Calculated properties

formula  space group  case  theory  remark  result
InGaZnO4  P2/m  vacancy of In next to interstitial H, Ga and Zn ordered in rows, charge -1, spin 1/2, on the In site with 6 O at a mean 2.19 Å, about Cs symmetry, nucleus: Ga with 5 O at 1.87 to 2.20 Å, 4.63 Å from the atom with the most spin, mean of 2 alike  HSE06 hybrid DFT  the isotropic part lacks core polarization  ⁶⁹Ga principal hyperfine coupling constant (smallest in magnitude) -2.38 MHz; intermediate-magnitude principal value of the ⁶⁹Ga hyperfine tensor -3.16 MHz; ⁶⁹Ga A-tensor eigenvalue of largest magnitude -3.26 MHz
surface of dried amorphous SiO$_{2}$, with exposed Si atoms under strain and 1.4 free OH per square nanometre  -  N atom (in C9H24N3Zr; bonded to 2 C and Zr, and to Si of the surface) of reacted Zr(NEtMe)4 (split into C9H24N3Zr (on O and Si) and C3H8N (on Si)), coverage 0.69 per nm²  r²SCAN on r²SCAN+rVV10 geometries  one small patch, and a learned potential made the glass; the surface is metastable, as it has a lower form; other products may be lower  atoms-in-molecules (AIM) charge on N in the ground state -1.51 e; Bader charge on N in the core-hole state, including the charge of the hole -1.32 e; core-hole-induced increase in the adsorbate's Bader electron count (overestimates CT) 0.17
the reactant complex of the gas-phase reaction WCl5 + Si(NH2)4 → W(NH2)Cl4 + SiCl(NH2)3  -  doublet; second reactant: a molecular model of an amino group; surface modeled: silicon nitride  ωB97X-D3(BJ)  -  W-Cl bond length (bond that breaks during the reaction) 2.34 Å; W–Cl Mayer BO (bond cleaved in the reaction) 1.02; Si-N bond length (bond that breaks during the reaction) 1.81 Å; Si–N Mayer BO (bond cleaved in the reaction) 0.86; separation of the tungsten and nitrogen atoms between which the reaction forms a bond 2.25 Å; W-N Mayer bond order (bond formed by the reaction) 0.52
4-atom indium cluster on the (0001) surface of cobalt  -  lowest form found, unreacted with the surface  RPBE  the same calculation in r2SCAN+rVV10 missed its lab check  energy per atom to break the cluster up completely into isolated adatoms on the surface 0.06 eV; E$_{detach}$ (one atom to an isolated adatom) 0.11 eV; per-atom atomization energy of the supported cluster, to free atoms and the bare surface 2.47 eV; E$_{frag}$ (2 + 2 atoms, fragments adsorbed) 0.16 eV
bare RuAl (110) substrate  -  Ru atom (in C12H13Ru; bonded to 7 C, and to 2 Al and Ru of the surface) of reacted (benzene)(1,3-cyclohexadiene)ruthenium (split into C12H13Ru (on Al and Ru) and H (on Ru)), coverage 1.00 per nm²  RPBE ΔSCF on r²SCAN+rVV10 geometries  not checked against measurements; other products may be lower; less sure for a transition metal in a compound  core-level Ru 3d5/2 binding-energy shift (relative to Ru bonded to 10 C in gaseous Ru(C6H6)(chd), after adding the adsorbate-free surface's work function) -0.87 eV
Zr silicate Zr-O scission by OH⁻ (Zr(OH)$_{3}$-OSi(OH)$_{3}$ cluster, aqueous phase)  -  3 further explicit waters, etchant at 1 mol/L, hydrolysis  ωB97M-V/C-PCM//B3LYP-D4  this method missed its lab check; includes the metal's uptake of water; the metal may hold too few waters; forms with a further bridge, which can be much lower, were left out  relative Gibbs energy of the pre-reactive complex (25 °C, separated reactants as zero) -110.0 kJ/mol; transition-state Gibbs energy with respect to the separated reactants (Zr–O scission, 25 °C) -55.1 kJ/mol; free energy of the product complex with respect to the isolated reactants at 25 °C -84.6 kJ/mol
wurtzite GaN  P63mc  Au on Ga's site, net spin 2 μB at charge 0 and 1 μB at charge -1  r2SCAN meta-GGA  -  ΔQ in the one-dimensional configuration coordinate diagram (0/-1) 2.49 amu^½ Å; peak atomic displacement for the 0/-1 charge-state pair 0.15 Å
amorphous Ga-Zn oxide (Ga:Zn = 1:2)  -  Ga atom (neighbours O at 1.83, 1.86 and 1.90 Å; nearest metal Zn at 2.94 Å; 1.75 Å from the defect) with the most spin in its sphere at an O vacancy (charge +1; the missing O was bonded to 1 Ga and 3 Zn; nearest metals Ga at 1.7 Å, Zn at 1.8 Å, Zn at 2.6 Å, Zn at 2.6 Å and Zn at 3.5 Å)  r2SCAN meta-GGA  not checked against measurements; a learned potential made the glass; this method's Ga and In couplings were 30 to 70% too small in two measured radicals; the isotropic part lacks core polarization; this form is never the stable one in HSE06  isotropic component of the ⁶⁹Ga hyperfine coupling tensor 1770 MHz; principal value of A(⁶⁹Ga) with the smallest magnitude 1701 MHz; intermediate-magnitude principal value of the ⁶⁹Ga hyperfine tensor 1702 MHz; largest-magnitude principal component of the gallium-69 hyperfine interaction 1906 MHz
4H-SiC(0001), with one OH on each top Si atom  -  ordered monolayer of the silanetriol C12H28O3Si (O-H* + R-Si(OH)3 → O-Si(OH)2R* + H2O, R = dodecyl), 3.49 molecules per nm², 2 per cell  rev-vdW-DF2  on the hexagonally stacked one of this polytype's two terraces; the silanes aren't cross-linked  number of gauche dihedrals in the tail chains 1 per cell; average number of bonds to the surface 1 per molecule; mean molecule–substrate silicon–oxygen bond distance 1.67 Å
surface dissociation step SiC(ad) → C(ad) + Si(ad) on Al$_{3}$Sc(111), Al/Sc termination  -  -  harmonic transition-state theory on RPBE//rev-vdW-DF2  -  log10 of the rate constant of the forward reaction in s⁻¹ at 200 °C 4.5; log10 of the rate constant of the forward reaction in s⁻¹ at 300 °C 5.9; log10 of the rate constant of the forward reaction in s⁻¹ at 400 °C 6.9
(2×1) Si(001) with H termination everywhere else  -  band of the Si-Si stretch of SiH2 bonded to two Si (mixed with the Si-Si stretch of SiH3 bonded to Si; motion of the slab's own bonds; one mode per cell) at the reacting site after the step Si2H6(g) → Si2H5* + H* (at the two atoms of one dimer (bare Si and bare Si)), 2.4 nm² cell  DFT (PBEsol)  the product may have lower forms  harmonic wavenumber 460 1/cm
gaseous Ru(acac)(CO)  -  name: (acetylacetonato)(carbonyl)ruthenium  binary-encounter-Bethe (BEB) theory on Hartree-Fock orbitals with an ωB97M-V threshold  not checked against measurements; Hartree-Fock's electronic state may differ from DFT's  maximum total electron ionization cross section σ$_{max}$ 21.8 Å²; incident electron energy at maximum ionization cross section 84 eV
(Zn, Zr) co-doped layered hexagonal AlN with 16.7% Zn and 16.7% Zr on the cation sites, layers held flat  -  stress-free, one quasi-random Al32Zn8Zr8N48 cell  r²SCAN+rVV10  -  average QTAIM atomic charge of Al 2.51 e; average QTAIM atomic charge of Zn 1.13 e; average QTAIM atomic charge of Zr 2.31 e; average QTAIM atomic charge of N -2.25 e
clean (110) surface of tungsten  -  tetrakis(ethylmethylamido)hafnium adsorbed on a full inhibitor layer of 3-hexyne (bound by hexyne → C6H9* + ½ H2; 3.4 per nm²), 1.48 nm² cell  r²SCAN+rVV10  -  minimum distance between hydrogen atoms of the molecule and hydrogen atoms of the inhibitors 2.15 Å; elevation of the precursor's Hf above the highest non-hydrogen atom of the undisturbed layer 3.6 Å; net Bader charge of the adsorbed molecule 0.01 e
the gas-phase dissociative electron attachment e⁻ + HfCp2F2 → HfCpF2 + Cp⁻  -  -  B2GP-PLYP-D3(BJ)//ωB97X-D3(BJ)  not checked against measurements  thermodynamic energy threshold E$_{thr}$ at 0 K 2.31 eV
acetone adsorbed on hydroxylated anatase TiO2(001), with 4.7 terminal OH per nm²  -  coverage 0.78 per nm², reacted: C3H7O2 (with OH from the surface, on Ti)  HSE06-D3//r²SCAN+rVV10  not checked against measurements; the real surface's reconstruction is left out; other products may be lower  adsorption energy with surface reaction, referenced to the gas-phase molecule (exothermic negative) -0.95 eV